DFT results

Formula, Symmetry, System, expt., Method, Remark, Result
rhombohedral ScMg, R3̄m, -, -, DFT (r2SCAN), -, density of states within about 0.4 eV of the Fermi level 0.922 states/eV per atom
rock-salt InN, Fm3̄m, "(001) surface plane, thickness t = 7.0 Å", -, DFT (PBEsol), -, density of states within about 0.2 eV of the Fermi level 0.128 states/eV per atom
monoclinic ordered Al₀.₅In₀.₅N, Cm, -, -, PW91, doubtful: it includes the strain energy of another functional's geometry, energy of mixing from InN and AlN in the P63mc structure 28.29 meV/atom
tetragonal In, I4/mmm, "(001) surface plane, thickness t = 13.6 Å", "In (I4/mmm): work function = 4.09 eV (polycrystal, photoelectric effect)", DFT (PBEsol), -, work function 4.11 eV
beta-Co, -, -, -, DFT (PBEsol), doubtful, density of states within about 0.4 eV of the Fermi level 1.070 states/eV per atom
trigonal ordered In₀.₅Ga₀.₅Se, P3̄m1, -, -, PET-OMat-S+D3(BJ) (machine-learned potential), -, elastic constant C44 8.70 GPa
tetragonal Al₂GaIn₃P₆, P4̄m2, "V_P (q = 0) center (site 3 of 3), periodic cell with 24 atoms", -, DFT (PBE), doubtful, calculated widest gap near the Fermi level 0.640 eV
ε-TaN, P6̄2m, "(101̄0) surface plane, thickness t = 16.5 Å", -, MACE-MPA-0 (machine-learned potential), -, surface energy 1.73 J/m2
orthorhombic SnBa₂O₄, Pbam, "In_Sn center, substituted fraction x = 1/4", -, SevenNet-0 (machine-learned potential), -, substitution energy 1.23 eV
VMoGe4, P21/m, -, -, DFT (PBE), -, lattice constant a 6.377 Å; lattice constant b 3.440 Å; lattice constant c 8.622 Å; density 7.681 g/cm³; mean distance to the nearest neighbour 2.587 Å; β of the conventional cell 90.04 °
Ga3Al5P8, P3m1, "S substituting for P (next to 2 Al and 2 Ga), 1 in 16", -, MACE-MPA-0 (machine-learned potential), -, substitution energy -0.35 eV
orthorhombic Ge₂Si, F222, "V_Ge (q = 0) center (next to 4 Si), Si-rich limit, 30-atom supercell under -1% (110) biaxial strain ({100} of the parent cubic lattice)", -, LAK, doubtful: it includes the strain energy of another functional's geometry, formation energy 4.11 eV
hexagonal MoHfN₂, P6̄m2, "(112̄0) surface plane, thickness t = 7.4 Å", -, SevenNet-l3i5 (machine-learned potential), -, surface energy 1.55 J/m2
orthorhombic TaTiSi₄, F222, "(110) surface plane, thickness t = 6.2 Å", -, DFT (PBEsol), -, surface energy 2.74 J/m2
tetragonal HgBrI, P4̄m2, -, -, PBE+D3(BJ), -, lattice constant a 4.334 Å; lattice constant c 11.69 Å
trigonal HfTe₂, P3̄m1, -, -, DFT (LDA), doubtful: it includes the strain energy of another functional's geometry, formation energy -0.82 eV/atom
face-centered cubic Pt, -, -, -, DFT (r2SCAN), doubtful, density of states within about 0.4 eV of the Fermi level 1.462 states/eV per atom
tetragonal Al₃Zr, -, "Zr_Al (q = 0) center (site 1 of 3), supercell size: 40 atoms, chemical potential limit: Al-rich", -, PET-OMAD-S (machine-learned potential), -, formation energy 3.56 eV
WO3, Pm-3m, "H substituting for O, 1 in 24", -, DFT (PBEsol), doubtful, substitution energy 2.57 eV
trigonal Cd₆S₅Se, P3m1, "V_Cd (q = 0) center (site 4 of 6), periodic cell with 36 atoms", -, DFT (PBEsol), -, calculated widest gap near the Fermi level 0.884 eV; calculated gap between filled and empty levels 0.000 eV
rhombohedral BiSbTe₃, R3m, "ultrathin sheet, 2-layer slab", -, DFT (LDA), doubtful, ionization energy 5.06 eV
rhombohedral GaCuS₂, R3̄m, "Sn_Ga center, substituted fraction x = 1/7", -, vdW-DF, doubtful: it includes the strain energy of another functional's geometry, substitution energy 0.29 eV
orthorhombic Au₅CuNi₆, Pmm2, -, -, DFT (PBEsol), doubtful, net magnetic moment 0.16 μB/atom
hexagonal Al₃Ag, P6̄m2, "(112̄0) surface plane, thickness t = 10.1 Å", -, DFT (PBEsol), -, surface energy 1.09 J/m2